Relaxed structures from a DFT study of the etch step *GaCl + HCl(g) → *GaCl-Cl + H (on 1 As), where Cl is shared with In (HCl splitting its H-Cl bond; once the site has reacted with 1 HCl) on bare In0.5Ga0.5As(110)

They can include metastable forms, forms that only their symmetry keeps from distorting, and reference structures, such as a clean host or a free molecule. Many lattices were held, and may come from another functional. Learned potentials proposed many of the starting structures, and made any amorphous part.

A slab (30 As, 2 Cl, 15 Ga, 2 H and 15 In atoms), relaxed in r2SCAN+rVV10 with the first 24 atoms held:
64
Lattice="10.1604 0 0 -0.0606 14.3474 0 0 0 25" pbc="T T F"
As 9.29 2.441 6
As 2.495 7.223 6.001
As 5.863 12.005 6.002
As 2.868 0.101 6.187
As 6.235 4.884 6.186
As 9.6 9.665 6.185
In 0.324 0.246 6.726
In 3.692 5.027 6.726
In 7.057 9.808 6.729
Ga 7.025 2.679 6.833
Ga 0.23 7.46 6.834
Ga 3.598 12.243 6.835
As 5.894 1.146 8.337
In 0.028 3.471 8.277
As 9.26 5.927 8.338
In 3.393 8.253 8.278
As 2.467 10.711 8.339
In 6.761 13.036 8.279
Ga 3.418 1.101 8.382
Ga 6.785 5.884 8.382
Ga -0.008 10.668 8.379
As 2.648 3.445 8.492
As 6.013 8.226 8.495
As 9.381 13.01 8.493
As 5.928 4.767 10.43
As 9.295 9.544 10.43
As 2.489 14.304 10.426
In 6.828 2.309 10.499
As 9.46 2.264 10.518
Ga 3.447 4.694 10.492
In 0.055 7.085 10.494
As 2.68 7.061 10.545
Ga 6.806 9.47 10.493
In 3.431 11.85 10.498
As 6.055 11.841 10.547
Ga 0.012 14.251 10.486
Ga 0.122 3.517 12.485
As 2.573 3.53 12.494
As 5.906 8.27 12.463
As 9.247 13.063 12.466
As 6.069 1.043 12.636
In 3.457 1.056 12.641
As 9.42 5.811 12.649
Ga 3.442 8.217 12.628
Ga 6.762 13.04 12.625
In 6.779 5.791 12.714
In 0.017 10.609 12.693
As 2.653 10.585 12.665
Ga 0.349 7.378 14.161
In 7.036 9.782 14.226
Ga 3.775 12.123 14.181
In 0.384 0.07 14.275
As 9.269 2.348 14.424
In 3.639 4.958 14.408
Ga 6.729 2.41 14.582
As 2.679 7.36 14.821
As 6.098 12.134 14.831
As 6.149 4.728 15.009
As 9.506 9.429 14.973
As 2.778 14.213 14.978
H 9.843 3.087 15.609
H 3.004 1.946 15.971
Cl 6.254 1.229 16.377
Cl 2.689 3.139 16.485

A slab (30 As, 2 Cl, 15 Ga, 2 H and 15 In atoms), relaxed in r2SCAN+rVV10 with the first 24 atoms held:
64
Lattice="10.1604 0 0 -0.0606 14.3474 0 0 0 25" pbc="T T F"
As 9.29 2.441 6
As 2.495 7.223 6.001
As 5.863 12.005 6.002
As 2.868 0.101 6.187
As 6.235 4.884 6.186
As 9.6 9.665 6.185
In 0.324 0.246 6.726
In 3.692 5.027 6.726
In 7.057 9.808 6.729
Ga 7.025 2.679 6.833
Ga 0.23 7.46 6.834
Ga 3.598 12.243 6.835
As 5.894 1.146 8.337
In 0.028 3.471 8.277
As 9.26 5.927 8.338
In 3.393 8.253 8.278
As 2.467 10.711 8.339
In 6.761 13.036 8.279
Ga 3.418 1.101 8.382
Ga 6.785 5.884 8.382
Ga -0.008 10.668 8.379
As 2.648 3.445 8.492
As 6.013 8.226 8.495
As 9.381 13.01 8.493
As 5.926 4.767 10.431
As 9.297 9.551 10.44
As 2.482 14.302 10.413
In 6.826 2.311 10.506
As 9.456 2.271 10.526
Ga 3.445 4.693 10.487
As 2.67 7.046 10.523
In 0.044 7.082 10.505
Ga 6.807 9.455 10.501
In 3.44 11.859 10.482
Ga 0.002 14.264 10.487
As 6.061 11.836 10.552
In 3.481 1.173 12.536
Ga 0.156 3.543 12.47
As 2.593 3.619 12.517
As 5.901 8.247 12.462
As 9.255 13.071 12.493
Ga 3.437 8.14 12.619
As 2.641 10.51 12.592
Ga 6.758 13.04 12.624
As 6.082 1.054 12.664
As 9.394 5.817 12.659
In 0.002 10.597 12.722
In 6.734 5.754 12.754
Ga 3.861 11.874 14.132
Ga 0.37 7.358 14.174
In 7.048 9.727 14.236
In 0.177 0.195 14.351
As 9.223 2.498 14.461
Ga 6.674 2.443 14.638
As 2.632 13.97 14.614
In 3.493 4.853 14.69
As 2.689 7.367 14.815
As 6.117 12.096 14.85
As 9.51 9.41 14.993
As 6.091 4.741 15.052
H 9.877 3.188 15.634
H 3.322 0.371 15.761
Cl 2.369 3.352 16.244
Cl 6.295 1.138 16.366

A slab (30 As, 2 Cl, 15 Ga, 2 H and 15 In atoms), relaxed in r2SCAN+rVV10 with the first 24 atoms held:
64
Lattice="10.1604 0 0 -0.0606 14.3474 0 0 0 25" pbc="T T F"
As 9.29 2.441 6
As 2.495 7.223 6.001
As 5.863 12.005 6.002
As 2.868 0.101 6.187
As 6.235 4.884 6.186
As 9.6 9.665 6.185
In 0.324 0.246 6.726
In 3.692 5.027 6.726
In 7.057 9.808 6.729
Ga 7.025 2.679 6.833
Ga 0.23 7.46 6.834
Ga 3.598 12.243 6.835
As 5.894 1.146 8.337
In 0.028 3.471 8.277
As 9.26 5.927 8.338
In 3.393 8.253 8.278
As 2.467 10.711 8.339
In 6.761 13.036 8.279
Ga 3.418 1.101 8.382
Ga 6.785 5.884 8.382
Ga -0.008 10.668 8.379
As 2.648 3.445 8.492
As 6.013 8.226 8.495
As 9.381 13.01 8.493
As 5.936 4.749 10.404
As 9.286 9.567 10.444
As 2.456 14.29 10.394
Ga 3.464 4.69 10.46
As 2.683 7.03 10.508
In 0.061 7.106 10.478
Ga 6.793 9.479 10.502
In 3.438 11.857 10.476
Ga -0.026 14.266 10.493
In 6.815 2.286 10.561
As 9.457 2.278 10.554
As 6.056 11.872 10.577
In 3.462 1.097 12.539
Ga 0.209 3.479 12.538
As 2.646 3.587 12.463
As 5.912 8.229 12.454
As 2.622 10.45 12.543
As 9.226 13.103 12.516
As 9.474 5.788 12.599
Ga 3.442 8.111 12.601
In 6.847 5.755 12.657
In -0.012 10.628 12.726
Ga 6.735 13.071 12.686
As 6.055 1.101 12.791
Ga 0.337 7.358 14.132
Ga 3.837 11.795 14.087
In 7.046 9.715 14.235
In 0.136 0.328 14.307
In 3.682 4.975 14.46
As 2.546 13.818 14.543
As 9.544 2.725 14.752
As 2.655 7.359 14.819
Ga 5.981 2.484 14.917
As 6.067 12.052 14.869
As 6.229 4.878 15.014
As 9.509 9.402 14.985
H 0.716 3.087 15.402
H 3.299 0.141 15.697
Cl 3.659 2.697 15.843
Cl 6.7 1.098 16.446

A slab (30 As, 2 Cl, 15 Ga, 2 H and 15 In atoms), relaxed in r2SCAN+rVV10 with the first 24 atoms held:
64
Lattice="10.1604 0 0 -0.0606 14.3474 0 0 0 25" pbc="T T F"
As 9.29 2.441 6
As 2.495 7.223 6.001
As 5.863 12.005 6.002
As 2.868 0.101 6.187
As 6.235 4.884 6.186
As 9.6 9.665 6.185
In 0.324 0.246 6.726
In 3.692 5.027 6.726
In 7.057 9.808 6.729
Ga 7.025 2.679 6.833
Ga 0.23 7.46 6.834
Ga 3.598 12.243 6.835
As 5.894 1.146 8.337
In 0.028 3.471 8.277
As 9.26 5.927 8.338
In 3.393 8.253 8.278
As 2.467 10.711 8.339
In 6.761 13.036 8.279
Ga 3.418 1.101 8.382
Ga 6.785 5.884 8.382
Ga -0.008 10.668 8.379
As 2.648 3.445 8.492
As 6.013 8.226 8.495
As 9.381 13.01 8.493
As 5.935 4.76 10.435
As 9.289 9.548 10.427
As 2.493 14.326 10.442
In 6.831 2.299 10.505
As 9.462 2.257 10.509
Ga 3.456 4.684 10.488
As 2.677 7.046 10.537
In 0.051 7.096 10.485
Ga 6.804 9.469 10.492
As 6.05 11.838 10.544
In 3.426 11.87 10.487
Ga 0.014 14.238 10.501
Ga 0.142 3.536 12.445
As 2.587 3.507 12.494
As 5.909 8.274 12.471
As 9.25 13.082 12.486
As 6.059 1.019 12.636
As 9.423 5.819 12.64
Ga 3.442 8.239 12.589
As 2.631 10.578 12.627
Ga 6.772 13.017 12.626
In 3.436 1.011 12.714
In 6.785 5.797 12.718
In 0.001 10.625 12.681
Ga 0.344 7.4 14.135
In 7.035 9.793 14.239
Ga 3.708 12.121 14.157
In 3.676 5.055 14.279
As 9.353 2.362 14.373
In 0.261 14.316 14.445
Ga 6.854 2.413 14.489
As 2.68 7.401 14.792
As 6.037 12.119 14.81
As 6.133 4.68 15.022
As 9.507 9.441 14.972
As 2.774 14.186 15.025
H 9.832 3.148 15.573
Cl 6.579 1.182 16.417
H 7.991 0.048 16.47
Cl 9.024 13.53 16.612

A slab (30 As, 2 Cl, 15 Ga, 2 H and 15 In atoms), relaxed in r2SCAN+rVV10 with the first 24 atoms held:
64
Lattice="10.1604 0 0 -0.0606 14.3474 0 0 0 25" pbc="T T F"
As 9.29 2.441 6
As 2.495 7.223 6.001
As 5.863 12.005 6.002
As 2.868 0.101 6.187
As 6.235 4.884 6.186
As 9.6 9.665 6.185
In 0.324 0.246 6.726
In 3.692 5.027 6.726
In 7.057 9.808 6.729
Ga 7.025 2.679 6.833
Ga 0.23 7.46 6.834
Ga 3.598 12.243 6.835
As 5.894 1.146 8.337
In 0.028 3.471 8.277
As 9.26 5.927 8.338
In 3.393 8.253 8.278
As 2.467 10.711 8.339
In 6.761 13.036 8.279
Ga 3.418 1.101 8.382
Ga 6.785 5.884 8.382
Ga -0.008 10.668 8.379
As 2.648 3.445 8.492
As 6.013 8.226 8.495
As 9.381 13.01 8.493
As 5.929 4.76 10.43
As 9.295 9.527 10.428
As 2.49 14.338 10.438
In 6.834 2.302 10.501
As 9.464 2.259 10.515
Ga 3.448 4.669 10.504
As 2.688 7.049 10.547
In 0.058 7.068 10.5
Ga 6.818 9.47 10.486
As 6.039 11.831 10.525
In 3.413 11.89 10.481
Ga 0.017 14.247 10.493
Ga 0.115 3.457 12.521
As 2.568 3.496 12.515
As 5.916 8.276 12.468
Ga 6.861 13.122 12.475
As 9.312 13.132 12.498
As 6.046 1.057 12.633
As 9.427 5.772 12.648
Ga 3.441 8.23 12.615
As 2.606 10.576 12.614
In 3.421 1.002 12.724
In 6.785 5.781 12.713
In -0.03 10.648 12.67
Ga 0.362 7.351 14.126
Ga 3.481 12.186 14.181
In 3.695 5.033 14.29
In 7.175 9.598 14.294
As 5.909 11.905 14.439
As 9.308 2.289 14.454
Ga 6.801 2.386 14.578
In 0.142 14.197 14.694
As 2.689 7.379 14.802
As 6.145 4.701 15.018
As 9.624 9.428 15.012
As 2.735 14.254 15.062
H 9.786 3.132 15.616
H 6.352 12.757 15.6
Cl 6.275 1.181 16.34
Cl 9.168 12.898 16.358

A slab (30 As, 2 Cl, 15 Ga, 2 H and 15 In atoms), relaxed in r2SCAN+rVV10 with the first 24 atoms held:
64
Lattice="10.1604 0 0 -0.0606 14.3474 0 0 0 25" pbc="T T F"
As 9.29 2.441 6
As 2.495 7.223 6.001
As 5.863 12.005 6.002
As 2.868 0.101 6.187
As 6.235 4.884 6.186
As 9.6 9.665 6.185
In 0.324 0.246 6.726
In 3.692 5.027 6.726
In 7.057 9.808 6.729
Ga 7.025 2.679 6.833
Ga 0.23 7.46 6.834
Ga 3.598 12.243 6.835
As 5.894 1.146 8.337
In 0.028 3.471 8.277
As 9.26 5.927 8.338
In 3.393 8.253 8.278
As 2.467 10.711 8.339
In 6.761 13.036 8.279
Ga 3.418 1.101 8.382
Ga 6.785 5.884 8.382
Ga -0.008 10.668 8.379
As 2.648 3.445 8.492
As 6.013 8.226 8.495
As 9.381 13.01 8.493
As 5.925 4.758 10.42
As 9.293 9.537 10.423
As 2.497 14.324 10.444
In 6.833 2.304 10.5
As 9.466 2.263 10.525
Ga 3.442 4.673 10.505
As 2.69 7.044 10.539
In 0.068 7.083 10.486
Ga 6.804 9.486 10.486
In 3.426 11.865 10.489
As 6.051 11.855 10.546
Ga 0.02 14.25 10.486
Ga 0.128 3.509 12.501
As 2.583 3.525 12.536
As 5.91 8.299 12.456
As 9.246 13.062 12.461
As 6.066 1.048 12.645
As 9.441 5.811 12.641
Ga 3.445 8.212 12.609
As 2.651 10.561 12.629
Ga 6.764 13.037 12.632
In 3.449 1.041 12.702
In 6.806 5.839 12.655
In 0.021 10.607 12.675
Ga 0.356 7.391 14.145
In 7.048 9.795 14.232
Ga 3.735 12.101 14.155
In 0.411 0.028 14.28
In 3.667 4.998 14.419
As 9.273 2.316 14.45
Ga 6.733 2.496 14.522
As 2.683 7.388 14.813
As 6.066 12.132 14.821
As 6.199 4.812 14.957
As 9.517 9.438 14.968
As 2.791 14.165 15.019
H 9.849 3.077 15.625
Cl 5.958 1.47 16.389
H 4.24 2.523 16.512
Cl 3.086 3.214 16.597
